First-principles data

Within GAM, InGa3P4 (P3m1) (-3% biaxial strain in the (10-10) plane) is found to have a hole mass (harmonic mean over directions) of 0.381 m_e.

trigonal Pb5 Se1 Te5 Zn1 (P3m1, trigonal) was studied in TASK, where its calculated smallest direct gap equals 1.459 eV.